First-principles data

4H-carborundum, point defect Ag(Si), 4H polytype, charge 0, spin 3/2, on the hexagonal site of Si, about C3v symmetry, nucleus: C with 4 Si at 1.88 Å, 4.77 Å from the atom with the most spin, mean of 6 alike by HSE06 -> isotropic ¹³C hyperfine coupling a 4.32 MHz, axial ¹³C hyperfine coupling b (A∥ = a + 2b) 1.20 MHz, net spin on the atom (in its Voronoi cell) 0.032 electrons, net s spin on the atom (in its PAW sphere) 0.002 electrons, net p spin on the atom (in its PAW sphere) 0.018 electrons
C (Fd-3m), W on C's site, charge +1, spin 1/2, about D2d symmetry, nucleus: C with 4 C at 1.54 to 1.56 Å, 2.96 Å from the atom with the most spin, mean of 8 alike by PBEsol on HSE06 geometries -> isotropic ¹³C hyperfine coupling a 1.43 MHz, axial ¹³C hyperfine coupling b (A∥ = a + 2b) 0.70 MHz, net spin on the atom (in its Voronoi cell) 0.004 electrons